Simulation summary

Q: What does PBEsol+D3(BJ) give for Zn8S5Te3 (Cm) (remark: doubtful: it includes the strain energy of another functional's geometry)?
A: The energy of formation is -0.5 eV per atom.

Q: What does MACE-MPA-0 (machine-learned potential) give for a neutral vacancy on the O sublattice (site 6 of 8) in NbTi3O8 (Cm, monoclinic) (supercell size: 36 atoms, reference: pure elements)?
A: The defect formation energy is 5.3 eV.

Q: What does DFT-HSE06 give for the (100) facet of Ti2NiAl (I4/mmm, tetragonal) (8.2-Å-thick slab)?
A: The computed band gap is 0.0 eV.

Q: What does optPBE-vdW give for Co4Pd4PtNi4 (I4/m, tetragonal)?
A: The net moment is 0.9 μB per atom.

Q: What does DFT-r2SCAN give for the (100) facet of NbNi2Al5 (I4/mmm, tetragonal) (7.9-Å-thick slab)?
A: The surface energy is 1.9 J/m².

Task: estimate the HSEsol result for the (11-20) surface of NaGdSe2 (R-3m) (4.1 Å film).
Answer: largest spin moment on one atom 7.039 μB

Q: What does DFT-PBEsol give for the (110) surface of NH4At (P-43m) (9.2 Å film)?
A: The computed band gap is 2.3 eV.

Task: estimate the SevenNet-0 (machine-learned potential) result for neutral O in an interstitial position in SnS (P21/m, monoclinic) (supercell of 32 atoms, under tin-rich conditions) (remark: doubtful: it includes the strain energy of another functional's geometry).
Answer: defect formation energy -0.6 eV

Task: estimate the HSEsol result for substitutional As on the S site (site 1 of 3) in a sheet of Hf2Pt2S3Se5 (substituted fraction x = 1/9).
Answer: ionization potential 6.1 eV

Task: estimate the DFT (LDA) result for the (11-20) facet of RbScTe2 (R-3m, rhombohedral) (10.6-Å-thick slab) (remark: doubtful: it includes the strain energy of another functional's geometry).
Answer: surface energy 0.5 J/m²

Q: What does DFT-HSE06 give for a sheet of Sn2InSbTe5 (Cmc21) (1 layer)?
A: The ionization potential is 4.9 eV.

Q: What does DFT-r2SCAN give for substitutional P on the O site in delafossite AgAlO2 (R-3m, rhombohedral) (substituted fraction x = 1/26)?
A: The substitution energy is 7.1 eV.

Task: estimate the HISS result for the (11-20) facet of BaSrPd2P2 (P-3m1, trigonal) (8.3-Å-thick slab) (remark: doubtful: it includes the strain energy of another functional's geometry).
Answer: surface energy 1.0 J/m²

Q: What does HSE12 give for the (0001) facet of AlP3 (R-3m, rhombohedral) (9.1-Å-thick slab)?
A: The computed band gap is 1.3 eV.

Task: estimate the DFT-r2SCAN result for half-Heusler YbPdBi (remark: doubtful).
Answer: density of states within about 0.4 eV of the Fermi level 5.566 states/eV per atom

Task: estimate the DFT-PBEsol result for Sc2ZrN2 (R-3m, rhombohedral) (remark: without LO-TO splitting).
Answer: top optical phonon 525 cm⁻¹